Calculated properties

With PET-MAD-S 1.6 (machine-learned potential), we obtain for CdZn$_{5}$S$_{4}$Se$_{2}$ (P3m1, No. 156) (remark: without LO-TO splitting) a top zone-centre optical mode of 334 cm^-1.
Calculations on Cd$_{4}$S$_{2}$SeTe (I$\bar{4}$2m, No. 121) with PET-MAD-S 1.6 (machine-learned potential) yield a stiffness matrix element C44 of 20.92 GPa, a polycrystalline Poisson's ratio ν (Hill average) of 0.368, a v$_{L}$ (polycrystal) of 3.636 km s⁻¹, a polycrystalline transverse sound velocity of 1.663 km s⁻¹ and a Debye temperature Θ$_{D}$ from the average sound velocity of 182.7 K.
With r2SCAN, we obtain for Cd3Mg2S3Se2 (R3m) an effective mass of electrons of 0.19 m_0.
With r2SCAN, we obtain for Ba$_{3}$LaY$_{3}$O$_{9}$ (R3, No. 146) a lowest optical-branch frequency at the BZ center (negative for an imaginary mode) of 73.06 cm^-1, an average ε$_{∞}$ of 3.912, a long-wavelength refractive index n$_{∞}$ averaged over polarisation directions of 1.978 and a linear birefringence (e-ray index minus o-ray index) of 0.016.
With HSE06, we obtain for TiRhAs (P$\bar{6}$2m, No. 189) (remark: without LO-TO splitting) a top zone-centre optical mode of 284 cm^-1.
Calculations on GaAl2P2As (I-4m2) (+3% uniaxial strain along [110]) with HSE06 yield a computed minimum direct band gap of 2.350 eV.
Calculations on MoRu3Si2 (P4/mmm) with PET-OMat-S (machine-learned potential) yield a volume of 13.3 Å3/atom.
With LDA, we obtain for InMoO$_{4}$F (C2/m, No. 12) (at 1.5 gigapascals) a computed minimum direct band gap of 3.588 eV.
With r2SCAN, we obtain for CdZn$_{7}$Se$_{2}$Te$_{6}$ (Pmm2, No. 25) (+0.8% equibiaxial strain in (010)) a lowest optical-branch frequency at the BZ center (negative for an imaginary mode) of 32.67 cm^-1, an average ε$_{∞}$ of 7.575 and a long-wavelength refractive index n$_{∞}$ averaged over polarisation directions of 2.752.
Calculations on In$_{5}$P$_{2}$As$_{2}$Sb (I$\bar{4}$m2, No. 119) with PBEsol yield a G$_{VRH}$ of 26.26 GPa, a VRH Young's modulus of 68.17 GPa, a stiffness matrix element C11 of 96.91 GPa, a stiffness matrix element C12 of 28.17 GPa, a stiffness matrix element C13 of 44.52 GPa and a stiffness matrix element C33 of 77.89 GPa.
With TM, we obtain for ZrNbB$_{4}$ (Pmmm, No. 47) (1:1 superlattice) a formation energy from the elements of -0.97 eV atom⁻¹.
Calculations on Sr$_{2}$N$_{2}$Cl (C2/c, No. 15) (-3% biaxial strain parallel to (001), zero out-of-plane strain) with r²SCAN+rVV10 yield a density of states N(E) averaged over approximately E$_{F}$ ± 0.2 eV of 0.405 states/eV per atom, a strain energy of 14.80 meV per atom and a direction-averaged in-plane stress σ$_{ip}$ (positive for tension) of -4.439 GPa.